Calculated properties

1. AlB2-type terbium diboride: optB86b-vdW ΔE_f -0.61 eV per atom